Computed values

ωB97X-D3(BJ) gives the SiH₃Br + H₂ → SiH₄ + HBr protolysis transition state in the gas phase (reaction path with spin multiplicity 1) a H-Br distance (forming bond) of 1.90 Å and a H-Br Mayer bond order (forming bond) of 0.25.